Q: What does r2SCAN+rVV10 give for Cs2InIO6 (No. 225)?
A: The magnetic moment is 0.00 μB/atom.

Q: What does r²SCAN give for InCl (No. 129)?
A: The exfoliation energy is 10.6 meV/Å².

Task: estimate the r2SCAN+rVV10 result for Na2Sr2OTe2 (No. 139).
Answer: volume 26.4 Å³/atom

Q: What does GGA-PBE give for CaO·H2O (Pnma)?
A: The formation energy is -1.75 eV/atom.
Experiment gives Ca(OH)2 (P-3m1) a formation enthalpy of -986.09 kJ/mol (single crystal, 298.15 K, solution calorimetry).

Q: What does r2SCAN+rVV10 give for NbS2Br2 (No. 2)?
A: The density is 4.30 g/cm³, the energy above competing phases is -52 meV/atom and the cohesive energy is 4.19 eV/atom.

Q: What does r2SCAN+rVV10 give for K2CdO2 (No. 60)?
A: The density is 3.95 g/cm³, the energy above competing phases is -20 meV/atom and the cohesive energy is 3.11 eV/atom.

Task: estimate the r²SCAN result for NaLi2AgO2 (Ibam).
Answer: formation energy -1.36 eV/atom

Task: estimate the derived from the RPA on formation and cohesion (on PBEsol's orbitals) result for NaZnBi (No. 129).
Answer: formation energy per Na atom by the RPA -0.83 eV